DFT results

beta-MgMoO4 (C2/m) by r²SCAN => shear modulus 34.3 GPa, Young's modulus 91.6 GPa, Poisson ratio 0.34, density 3.81 g/cm³, hydrostatic bulk modulus 91.1 GPa, universal anisotropy index 1.9
Sb2Si3O9 (P63/m) by r2SCAN+rVV10 => shear modulus 43.2 GPa, Young's modulus 101 GPa, Poisson ratio 0.17, density 4.18 g/cm³, hydrostatic bulk modulus 49.4 GPa, universal anisotropy index 0.69